DFT results

[r²SCAN] BiIn2Pd6 [P-62m]: imaginary part of the interband dielectric function at 0.5 eV = 60, imaginary part of the interband dielectric function at 0.75 eV = 61, imaginary part of the interband dielectric function at 1 eV = 36, imaginary part of the interband dielectric function at 1.25 eV = 21, imaginary part of the interband dielectric function at 1.5 eV = 18, imaginary part of the interband dielectric function at 2 eV = 18
[r2SCAN+rVV10] MgHgSe2 [Cm]: Hg–Se nearest-neighbor distance = 2.52 Å, Mg–Se nearest-neighbor distance = 2.59 Å
[r²SCAN] Cd2BiAg3O6 [C2/m]: per-atom electron population of the occupied Cd(4d) states = 9.9, band center ε_4d − E_F of occupied Cd states = -6.91 eV, per-atom electron population of the occupied O(2p) states = 5.1, band center ε_2p − E_F of occupied O states = -3.08 eV
[r2SCAN+rVV10] PuCe2Rb3Se6 [C2/m]: mean atoms-in-molecules (AIM) basin volume for Rb = 28.9 Å3, mean atoms-in-molecules (AIM) basin volume for Ce = 21.6 Å3, mean atoms-in-molecules (AIM) basin volume for Pu = 22.1 Å3, mean atoms-in-molecules (AIM) basin volume for Se = 39.7 Å3
[r²SCAN] dipalladium silicide [Pnma]: enthalpy of formation = -0.68 eV atom⁻¹; vs measured: Pd2Si (P-62m): formation enthalpy -240 kJ/mol (298 K)
[r²SCAN] LuHPo [P-6m2]: per-atom electron population of the occupied Po(6p) states = 4.4, band center ε_6p − E_VBM of occupied Po states = -2.64 eV
[r²SCAN] Ga2Rh2Y [I4/mmm]: enthalpy of formation = -0.88 eV atom⁻¹
[r²SCAN] Mn7GeN2 [P4/mmm]: Ge local moment = -0.04 Bohr magnetons, N local moment = -0.03 Bohr magnetons
[r2SCAN+rVV10] NbRb5S4Cl2 [Amm2]: effective electron mass in the c direction = 1.3 m0, electron effective mass along b = 2.1 m0, a-axis electron effective mass = 5.8 m0
[r²SCAN] Ba7H12At2 [P-6]: electron band mass = 1.60 m0
[r²SCAN] TiNbGe2Sb2 [P4mm]: bare Drude plasma energy = 2.92 eV, minimum unscreened plasma energy over polarizations = 1.52 eV, energy of the lowest-lying plasmon = 18.31 eV, solar absorptance of an opaque sample = 49 %, T_vis of a 10 nm film = 15 %, width of the energy range where the principal components of Re ε differ in sign = 0.05 eV
[r²SCAN] TiFe2Si [P4/mmm]: enthalpy of formation = -0.41 eV atom⁻¹
[r²SCAN] Zr2ScP [Cmcm]: Sc 3d projected DOS at the Fermi level (states/eV per Sc atom) = 0.52, Zr 4d projected DOS at the Fermi level (states/eV per Zr atom) = 0.67, P 3p projected DOS at the Fermi level (states/eV per P atom) = 0.065
[r2SCAN+U] AcInPuO6 [P-31c]: magnitude of the Pu spin magnetic moment with spin-orbit coupling = 2.01 Bohr magnetons, net spin magnetisation including spin-orbit coupling = 1.93 μB per formula unit
[r²SCAN] ScAu3 [Pmmn]: enthalpy of formation = -0.68 eV atom⁻¹
[r2SCAN with spin–orbit coupling] (C4H6O6)(C4H4N2) [P1]: r2SCAN+SOC band gap = 3.07 eV
[r2SCAN+U] K3Mn4F12 [Im-3m]: bulk modulus = 80 GPa
[r²SCAN] LiCaNpN3 [P21/m]: magnetization M = 0.00 Bohr magnetons per atom
[HSE] SrAl3CmO7 [Cmm2]: calculated smallest direct gap = 5.63 eV, calculated energy gap including spin-orbit interaction = 4.86 eV
[r2SCAN+U] WSb3P6O24 [R3]: P–O nearest-neighbor distance = 1.50 Å, W–O nearest-neighbor distance = 1.89 Å, Sb–O nearest-neighbor distance = 1.95 Å
[r2SCAN+rVV10] ordered Sr0.5Ca0.5Te [R-3m]: modulus of elasticity in shear = 25.1 GPa, modulus of elasticity = 61.9 GPa, ν = 0.24, ρ = 4.62 g cm⁻³, inverse volume compressibility = 39.1 GPa, universal anisotropy index A^U = 0.76
[r²SCAN] Bi2RhNi [P-3m1]: imaginary part of the interband dielectric function at 0.5 eV = 72, imaginary part of the interband dielectric function at 0.75 eV = 62, imaginary part of the interband dielectric function at 1 eV = 41, imaginary part of the interband dielectric function at 1.25 eV = 26, imaginary part of the interband dielectric function at 1.5 eV = 18, imaginary part of the interband dielectric function at 2 eV = 14
[r2SCAN+U] RbCrMo2O8 [P-3m1]: in-plane electron effective mass m*_ab = 1.6 m0, effective electron mass in the c direction = 28 m0
[r²SCAN] AuPt12Mn3 [P4/mmm]: Bader partial charge averaged over Mn sites = 1.13 e, Bader partial charge averaged over Pt sites = -0.29 e, Bader partial charge averaged over Au sites = 0.05 e